Computed values

Q: What does r2SCAN meta-GGA give for the H-decorated V_O near the interface between the (001) face of monoclinic HfO2 and amorphous SiO2 (d = 1.5 Å from interface 1 into m-HfO2) (remark: one site in one model; the passivant doesn't stay bonded at the defect; the defect moves or rebonds away from this site; its depth differs with its charge; the same calculation in HSE06 missed its lab check)?
A: The thermodynamic transition level ε(+3/+1) referenced to the valence band maximum of monoclinic HfO2 is 2.30 eV.